First-principles data

WC in P-6m2, No. 187, Rh in solid solution, rich limits set by the pure elements or spontaneous vacancies, ignoring other compounds / RPBE on r2SCAN geometries (remark: the same calculation in r2SCAN missed its lab check; this route is in doubt) / activation energy for C-vacancy-mediated diffusion at equilibrium under W-rich conditions, referenced to the most stable site 9.21 eV / equilibrium activation energy for diffusion by the C vacancy mechanism, relative to its most stable site (C-rich limit) 10.42 eV
MoC in P-6m2, No. 187, Pt in solid solution, rich limits set by the pure elements or spontaneous vacancies, ignoring other compounds / optB86b-vdW on r2SCAN geometries (remark: the same calculation in r2SCAN missed its lab check; this route is in doubt) / activation energy for C-vacancy-mediated diffusion at equilibrium under Mo-rich conditions, referenced to the most stable site 7.47 eV / equilibrium activation energy for diffusion by the C vacancy mechanism, relative to its most stable site (C-rich limit) 8.82 eV